{"formula": "gas-phase protolysis Sc(MeCp)3 + HI → Sc(MeCp)2I + MeCpH", "case": "MeCpH: 1-methylcyclopentadiene", "xc": "ωB97X-D3(BJ)", "newly formed Sc–I bond distance in product 1 [angstrom]": 2.74, "MBO(Sc–I) for the new bond in the first product": 0.95, "Hirshfeld charge of Sc in the first product [e]": 0.39, "interatomic distance R(H-C) of the newly created bond in the second product [angstrom]": 1.11, "Mayer bond order of the new H-C bond in the second product": 0.92}